crystal & case & functional & remark & WF of the uncoated surface [eV] \\
\hline
bare Ir(111) & ordered monolayer of the carboxylic acid C8H8O2 (R-COOH → RCOO* + ½ H2, R = benzyl), 5.24 molecules per nm², 2 per cell & rev-vdW-DF2 & not checked against measurements & 5.79 \\